[HSE] Sn1 V1 (#191), (101̄1) surface plane, 7.6 Å thick layer: average DOS within approximately ±0.2 eV of the Fermi level = 0.430 states/eV per atom
[GGA-PBEsol] Hf2ZnC (R-3m): average DOS within approximately ±0.2 eV of the Fermi level = 0.413 states/eV per atom, avg. Fermi velocity vF = 4.266 10⁵ m/s, G_VRH = 79.21 GPa, E_VRH = 198.0 GPa, second-order elastic constant C11 = 303.6 GPa, second-order elastic constant C12 = 72.74 GPa
[LDA] LaYAu4 (P4/mmm): average DOS within approximately ±0.2 eV of the Fermi level = 0.476 states/eV per atom
[r²SCAN] Pt3 Rh1 (#166), (101̄0) surface plane, 7.9 Å thick layer: average DOS within approximately ±0.2 eV of the Fermi level = 1.582 states/eV per atom
[vdW-DF3-opt1] Sc4 Sr1 Zn5 (#123), (1 1 0) surface plane, 9.6 Å thick layer: average DOS within approximately ±0.2 eV of the Fermi level = 1.043 states/eV per atom
[HSE12s] Ge2 Ni2 Zr1 (#139), (1 0 0) surface plane, 5.7 Å thick layer: average DOS within approximately ±0.2 eV of the Fermi level = 0.547 states/eV per atom
[GGA-PBEsol] Co1 Cu1 In1 Sc1 (#216), (1 1 0) surface plane, 4.4 Å thick layer: average DOS within approximately ±0.2 eV of the Fermi level = 0.736 states/eV per atom, maximum site-projected spin moment = 0.000 μ_B
[HSE] Ba3Pd2Cu2 (C2/m), (010) surface, 10.9 Å film: average DOS within approximately ±0.2 eV of the Fermi level = 0.432 states/eV per atom
[r²SCAN] Co3Si (Cmcm), (010) surface, 3.7 Å film: average DOS within approximately ±0.2 eV of the Fermi level = 0.586 states/eV per atom, DOS spin polarization near EF = -37.89 %, maximum site-projected spin moment = 1.904 μ_B
[GGA-PBEsol] ErAu2In (Fm-3m): average DOS within approximately ±0.2 eV of the Fermi level = 2.188 states/eV per atom, avg. Fermi velocity vF = 2.049 10⁵ m/s, DOS spin polarization near EF = -78.87 %, maximum site-projected spin moment = 2.539 μ_B
[r²SCAN] Ag1 In1 Ti1, (112̄0)-cut slab, ~9 Å thick, outermost Ag replaced by Mg: average DOS within approximately ±0.2 eV of the Fermi level = 0.515 states/eV per atom, DOS spin polarization near EF = 20.00 %, maximum site-projected spin moment = 1.244 μ_B
[HSE] Co2 Ga1 Ta1 (#225), (1 1 0) surface plane, 8.3 Å thick layer: average DOS within approximately ±0.2 eV of the Fermi level = 0.267 states/eV per atom, DOS spin polarization near EF = 59.70 %, maximum site-projected spin moment = 1.506 μ_B
[HISS] S1 Sc3 Se2 (#71): average DOS within approximately ±0.2 eV of the Fermi level = 0.380 states/eV per atom
[GGA-PBEsol] CaPt3Si (I4mm), (100) surface, 4.0 Å film (remark: doubtful): average DOS within approximately ±0.2 eV of the Fermi level = 0.200 states/eV per atom
[r2SCAN+D3(BJ)-ATM] Mg4Zn3 (P63/m), (0001) surface, 9.2 Å film: average DOS within approximately ±0.2 eV of the Fermi level = 0.322 states/eV per atom
[r2SCAN+rVV10] Ni1 Pt1 Zn3 (#15), (1 1 0) surface plane, 8.2 Å thick layer: average DOS within approximately ±0.2 eV of the Fermi level = 0.352 states/eV per atom